Calculated properties

Compound, Space group, Case, Functional, Remark, Formation energy of the most stable exchange antisite pair [eV]
Rb2Zn2ThSeS4, "Cmcm, orthorhombic", elements: metals, r2SCAN, another defect is cheaper, 1.96
ThAgAsO, I4/mmm, -, r2SCAN, -, 1.32